Within PBEsol, the asymmetric 53° grain boundary (12 -10 -2 3)/(-4 -6 10 13) in hcp Ru with interstitial C (site no. 117 of 123 in order of increasing energy from a machine-learning potential, 0.77 solutes per nm²) (remark: not checked against measurements) is found to have an energy of segregation from the most favorable bulk Ru site (negative for exothermic segregation) of 0.73 eV.